Computed values

MgNi$_6$AsP$_3$ in Amm2, no. 38 by r2SCAN meta-GGA -> average distance d$_{avg}$ from P to the 6 nearest atoms 2.302 Å